First-principles data

Crystal, System, Functional, Remark, CTL (+3/+2) relative to the m-HfO2 VBM [eV], CTL (+2/+1) relative to the m-HfO2 VBM [eV]
H-decorated V_O near the interface between the (001) face of monoclinic HfO2 and amorphous SiO2, at a depth of 2.0 Å in amorphous SiO2 from interface 1, hybrid DFT (HSE06), one site in one model; a metastable level; the passivant doesn't stay bonded at the defect; includes a wider rearrangement of the stack; this method missed its lab check, 4.92, 0.58